1. wurtzite AlN with 12.5% Zn and 12.5% Ge on the cation sublattice, fully relaxed, one Al36Zn6Ge6N48 SQS, uniform switching through the layered hexagonal (P6_3/mmc) structure: r2SCAN meta-GGA (remark: not checked against measurements) ferroelectric switching energy barrier 307.9 meV per formula unit, energy offset of the reversed-polarization state from the starting state, without dopant migration -3.6 meV per formula unit, spontaneous polarisation along c, taken as half the switched charge 135.3 μC/cm2
2. wurtzite ZnS with Mg on 41.7% of the cation sites, stress-free, one quasi-random Zn28Mg20S48 cell, uniform polarization reversal through the layered hexagonal structure: DFT-LDA (remark: not checked against measurements) ferroelectric switching energy barrier 218.9 meV per formula unit, energy offset of the reversed-polarization state from the starting state, without dopant migration -0.1 meV per formula unit
3. Hf0.5Zr0.5O2 (polar orthorhombic, No. 29) doped with La on 3.12% of cation sites and H on 1.56% of anion sites, unstressed, a single quasi-random Zr16Hf15LaO63H supercell, uniform P reversal in which polar and spacer layers trade places: DFT (PBEsol) (remark: not checked against measurements; another path to the same state is lower) ferroelectric switching energy barrier 94.2 meV per formula unit
4. P6_3mc BeO, stress-free, uniform polarization reversal through the layered hexagonal structure: RPA@r²SCAN on r²SCAN+rVV10 geometries (remark: not checked against measurements; the saddle didn't fully converge; the band's highest image may be no saddle) ferroelectric switching energy barrier 308.7 meV per formula unit
5. La/W co-substituted Pca2₁ ZrO2 (La on 6.25% of cation sites, W on 3.12% of cation sites), zero stress, single Zr29La2WO64 SQS, lowest-energy unconstrained switching path found, 32 f.u. reversed: r2SCAN meta-GGA (remark: not checked against measurements) ferroelectric switching energy barrier 11.4 meV per formula unit
6. polar orthorhombic (Pca21) HfO2 with Mg on 3.12% of the cation sites and W on 3.12% of the cation sites, stress-free, one quasi-random Hf30MgWO64 cell, uniform polarization reversal with the polar and spacer layers swapping roles: HSE06 on r²SCAN+rVV10 geometries (remark: not checked against measurements; may be too low, as this method's own top may lie elsewhere) ferroelectric switching energy barrier 26.5 meV per formula unit
7. polar orthorhombic (Pca21) HfO2 with La on 6.25% of the cation sites and compensating vacancies on 1.56% of the O sites, (111) film at +3% biaxial strain, one quasi-random Hf30La2O63 cell, uniform polarization reversal through the tetragonal structure: DFT-LDA (remark: not checked against measurements; probably an upper bound; the tetragonal structure is no minimum here, so the path may pass by others) ferroelectric switching energy barrier 42.7 meV per formula unit
8. Li-substituted wurtzite Zn0.67Mg0.33O, 8.33% on cation sites, with 4.17% of O sites vacant to compensate, fully relaxed, one Zn28Mg16Li4O46 SQS, uniform switching through the layered hexagonal (P6_3/mmc) structure: DFT-LDA (remark: not checked against measurements) ferroelectric switching energy barrier 40.5 meV per formula unit, energy offset of the reversed-polarization state from the starting state, without dopant migration 11.3 meV per formula unit, spontaneous polarisation along c, taken as half the switched charge 76.0 μC/cm2
9. polar orthorhombic (Pca21) ZrO2 with Ce on 6.25% of the cation sites, (001) film at +2% biaxial strain, one quasi-random Zr30Ce2O64 cell, lowest unconstrained path found for polarization reversal in 32 formula units: r2SCAN meta-GGA (remark: not checked against measurements; the path passes a structure below both polar states) ferroelectric switching energy barrier 9.6 meV per formula unit
10. ZnO (wurtzite), Ge content 2.08% of cation sites, compensating cation vacancies 2.08% of cation sites, fully relaxed, one Zn46GeO48 SQS, uniform switching through the layered hexagonal (P6_3/mmc) structure: HSE06 on r²SCAN+rVV10 geometries (remark: not checked against measurements) ferroelectric switching energy barrier 115.7 meV per formula unit
11. polar orthorhombic (Pca21) Hf0.5Zr0.5O2 with Al on 6.25% of the cation sites and H on 3.12% of the anion sites, stress-free, one quasi-random Hf15Zr15Al2O62H2 cell, lowest unconstrained path found for polarization reversal in 32 formula units: DFT-LDA (remark: not checked against measurements) ferroelectric switching energy barrier 39.0 meV per formula unit
12. Ca/Mo co-substituted Pca2₁ ZrO2 (Ca on 6.25% of cation sites, Mo on 6.25% of cation sites), unstressed, a single quasi-random Zr28Ca2Mo2O64 supercell, uniform P reversal in which polar and spacer layers trade places: DFT-LDA (remark: not checked against measurements) ferroelectric switching energy barrier 26.3 meV per formula unit, energy offset of the reversed-polarization state from the starting state, without dopant migration -2.8 meV per formula unit, spontaneous polarisation along c, taken as half the switched charge 56.3 μC/cm2